First-principles data

PBEsol on HSE06 geometries run on wurtzite AlN, Y–vacancy defect pair (Y_Al–V_Al), charge -2, spin 1/2, about Cs symmetry, nucleus: N with 3 Al at 1.80 to 1.82 Å, 3.44 Å from the atom with the most spin, mean of 2 alike finished: ¹⁴N Fermi contact hyperfine constant = 1.59 MHz, nitrogen-14 anisotropic hyperfine parameter (A∥ − a)/2 = 1.65 MHz, ¹⁴N nuclear quadrupole coupling constant = -0.49 MHz, N↑ − N↓ in the atom's Voronoi cell = 0.035 electrons
HSE06 run on cubic BN, C–vacancy defect pair (C_B–V_B), charge -1, spin 1/2, about Cs symmetry, nucleus: N with 4 B at 1.56 to 1.59 Å, 2.44 Å from the atom with the most spin, mean of 2 alike finished: ¹⁴N Fermi contact hyperfine constant = 8.12 MHz, nitrogen-14 anisotropic hyperfine parameter (A∥ − a)/2 = 2.58 MHz, ¹⁴N nuclear quadrupole coupling constant = 0.16 MHz, EFG asymmetry parameter η = 0.18, N↑ − N↓ in the atom's Voronoi cell = 0.040 electrons, local s-channel spin population (PAW-sphere projection) = 0.003 electrons